Computed values

crystal & space group & theory & remark & energy of mixing from NiCo2Si6 and NiIr2Si6 in the Immm structure [meV/atom] \\
\hline
NiCoIrSi6 & Imm2 & PBE & doubtful: it includes the strain energy of another functional's geometry & 5.823 \\